Simulation summary

* gas-phase electron-impact dissociative ionization TiCl3(NH3) + e⁻ → NH3⁺ + TiCl3 + 2e⁻: CCSD(T)//ωB97X-D3(BJ) (remark: not checked against measurements; some of this molecule's thresholds have a large triples correction) thermochemical threshold energy at 0 K 11.44 eV
* dissociative electron ionisation of an isolated CHFI molecule into CHI⁺, atomic fluorine and 2 outgoing electrons: PBE0-D3(BJ)//ωB97X-D3(BJ) (remark: not checked against measurements) thermochemical threshold energy at 0 K 13.50 eV
* gas-phase ion-pair formation e⁻ + ZnH(hmds) → Zn(hmds)⁺ + H⁻ + e⁻, hmds: bis(trimethylsilyl)amido: ωB97M-V//ωB97X-D3(BJ) (remark: not checked against measurements) thermochemical threshold energy at 0 K 10.06 eV
* gas-phase dissociative ionization e⁻ + tBuBr → CH3CBr(CH2)CH3⁺ (rearranged) + H + 2 e⁻, parent molecule: tert-butyl bromide: PBE0-D3(BJ)//ωB97X-D3(BJ) thermochemical threshold energy at 0 K 10.92 eV
* gas-phase reaction e + ReF5 → ReF4 + F⁺ + 2e: B2GP-PLYP-D3(BJ)//ωB97X-D3(BJ) (remark: not checked against measurements) thermochemical threshold energy at 0 K 21.43 eV
* the gas-phase dissociative ionization e⁻ + CrH → Cr + H⁺ + 2 e⁻: CCSD(T)//ωB97X-D3(BJ) (remark: not checked against measurements) thermochemical threshold energy at 0 K 15.83 eV
* gas-phase dissociative electron attachment e⁻ + GeH3(NMe2) → GeH2(NMe2) + H⁻: r2SCAN-D4//ωB97X-D3(BJ) (remark: not checked against measurements) thermochemical threshold energy at 0 K 2.50 eV
* the gas-phase dissociative electron attachment e⁻ + AlMe2(OMe) → AlMe(OMe)⁻ + CH3: PBE0-D3(BJ)//ωB97X-D3(BJ) (remark: not checked against measurements) thermochemical threshold energy at 0 K 2.37 eV